{"formula": "P2NHF4", "sg": "C2/c, no. 15", "xc": "r2SCAN+D4", "computed band gap Eg [eV]": 4.11}
{"formula": "Mn6NbGe6", "sg": "P6/mmm, no. 191", "xc": "r²SCAN", "average volume per atom [Å³/atom]": 13.9}
{"formula": "Ca3SnS4", "sg": "Pmn21", "xc": "r²SCAN", "theoretical density [g/cm3]": 3.23, "energy relative to the most stable decomposition products [meV/atom]": 25, "cohesive energy [eV/atom]": 4.61}
{"formula": "2H-NbS2", "sg": "P63/mmc", "xc": "r2SCAN+rVV10", "absolute value of the spin polarization at EF [%]": 71}
{"formula": "Co3SeO9H5", "sg": "Cm, no. 8", "xc": "r2SCAN+U", "remark": "the magnetic order is undecided", "net magnetization [Bohr magnetons per atom]": 0.33}
{"formula": "AgLi2B2", "sg": "P-6m2, no. 187", "xc": "r²SCAN", "theoretical density [g/cm3]": 4.05, "energy relative to the most stable decomposition products [meV/atom]": 50, "cohesive energy [eV/atom]": 3.85, "DOS at the Fermi level [per eV per atom]": 0.17}
{"formula": "InTeF7", "sg": "P2_1, no. 4", "case": "start: r²SCAN", "xc": "G₀W₀@r2SCAN", "lowest direct r2SCAN+G0W0 bandgap [eV]": 7.24, "minimum direct gap minus fundamental gap from G0W0 on top of r2SCAN [eV]": 0.00}
{"formula": "dimanganese boride", "sg": "P4/mmm, no. 123", "xc": "r²SCAN", "theoretical density [g/cm3]": 5.61, "energy relative to the most stable decomposition products [meV/atom]": 334, "cohesive energy [eV/atom]": 4.19, "DOS at the Fermi level [per eV per atom]": 0.45, "measured": "Mn2B (phase not stated): density 7.2 g/cm³"}
{"formula": "Nb4Cu3S8", "sg": "P2/m, no. 10", "xc": "r2SCAN+rVV10", "theoretical density [g/cm3]": 5.64, "energy relative to the most stable decomposition products [meV/atom]": 33, "cohesive energy [eV/atom]": 5.28, "DOS at the Fermi level [per eV per atom]": 0.24}
{"formula": "ZrSrN2", "sg": "R-3m, no. 166", "xc": "r2SCAN+rVV10", "heat of formation [eV/atom]": -1.64}
{"formula": "Ga4CsAs3S2", "sg": "P-4m2, no. 115", "xc": "HSE06", "computed smallest valence-to-conduction band separation at the same k-point [eV]": 1.62}
{"formula": "Mg2PbI6", "sg": "P-3m1, no. 164", "xc": "DD-RSH-CAM with spin-orbit coupling", "computed band gap Eg [eV]": 3.15}
{"formula": "elpasolite-type AlNaRb2F6", "xc": "G₀W₀@r2SCAN", "lowest direct r2SCAN+G0W0 bandgap [eV]": 12.18, "minimum direct gap minus fundamental gap from G0W0 on top of r2SCAN [eV]": 0.00}
{"formula": "Cu3Se2S6", "sg": "R-3, no. 148", "xc": "r2SCAN+rVV10", "net magnetization [Bohr magnetons per atom]": 0.00}
{"formula": "Au2MgGd", "sg": "Fm-3m, no. 225", "xc": "r²SCAN", "average volume per atom [Å³/atom]": 21.0}
{"formula": "Co4CeP2", "sg": "Cmmm, no. 65", "xc": "r²SCAN", "heat of formation [eV/atom]": -0.63}
{"formula": "GaInLi2Te4", "sg": "I-4, no. 82", "xc": "HSEsol", "average volume per atom [Å³/atom]": 30.6}
{"formula": "K2NaAlF6", "sg": "Fm-3m", "xc": "G0W0 with the Bethe-Salpeter equation (from r2SCAN)", "computed optical gap E_opt from G_0W_0 plus the Bethe-Salpeter equation [eV]": 10.75, "lowest direct exciton energy (G0W0+BSE) [eV]": 10.75, "computed electron–hole binding energy counted in the optical gap E_opt [eV]": 1.59}
{"formula": "RuSr2O3Cl", "sg": "P4/nmm, no. 129", "xc": "r2SCAN+rVV10", "remark": "the magnetic order is undecided", "highest magnetic moment on any atom [μB]": 0.59, "magnetization [T]": 0.11, "absolute value of the spin polarization at EF [%]": 100, "FM stabilisation energy against the most favourable competing order [meV per magnetic atom]": 0.0}
{"formula": "Mo2LuLiO8", "sg": "I-4m2, no. 119", "xc": "r2SCANh", "computed smallest valence-to-conduction band separation at the same k-point [eV]": 4.67, "theoretical density [g/cm3]": 5.16, "energy relative to the most stable decomposition products [meV/atom]": 49, "measured": "Mo2LuLiO8 (scheelite-type, I41/a): band gap 3.58 eV"}
{"formula": "BaGeH3", "sg": "C2/m, no. 12", "xc": "HSE06", "computed smallest valence-to-conduction band separation at the same k-point [eV]": 2.12, "theoretical density [g/cm3]": 3.66, "energy relative to the most stable decomposition products [meV/atom]": 99}
{"formula": "Sc2YB6", "sg": "P6/mmm, no. 191", "xc": "r²SCAN", "theoretical density [g/cm3]": 4.20, "energy relative to the most stable decomposition products [meV/atom]": 13, "cohesive energy [eV/atom]": 6.28, "DOS at the Fermi level [per eV per atom]": 0.28}
{"formula": "OsFeTiSi", "sg": "F-43m, no. 216", "xc": "r²SCAN", "net magnetization [Bohr magnetons per atom]": 0.00}
{"formula": "TcVI6", "sg": "Pmn2_1, no. 31", "xc": "r2SCAN+rVV10", "average volume per atom [Å³/atom]": 35.0}
{"formula": "Ca3TlN", "sg": "Pm-3m", "xc": "r²SCAN", "elastic shear modulus [GPa]": 37, "E [GPa]": 91}
{"formula": "Ac4Te5S", "sg": "P21/m", "xc": "r2SCAN+rVV10", "average volume per atom [Å³/atom]": 35.7}
{"formula": "Heusler InZrNi2", "xc": "PBE", "elastic shear modulus [GPa]": 53, "E [GPa]": 141}
{"formula": "Th2TiGeO8", "sg": "I-4m2", "xc": "r²SCAN", "thermal pressure coefficient at 300 K (r2SCAN) [MPa/K]": 1.17}
{"formula": "NaLi3Mn4F20", "sg": "I41/a", "xc": "r2SCAN+rVV10", "net magnetization [Bohr magnetons per atom]": 0.00}
{"formula": "Sn3La6Br2Cl4", "sg": "P3m1, no. 156", "xc": "r2SCAN+rVV10", "average volume per atom [Å³/atom]": 31.7}
{"formula": "ThHgLa2O6", "sg": "R-3m, no. 166", "xc": "HSE06", "computed smallest valence-to-conduction band separation at the same k-point [eV]": 3.87, "theoretical density [g/cm3]": 7.69, "energy relative to the most stable decomposition products [meV/atom]": -7}
{"formula": "platinic bromide", "sg": "Fdd2, no. 43", "xc": "r2SCAN+rVV10", "average volume per atom [Å³/atom]": 26.1}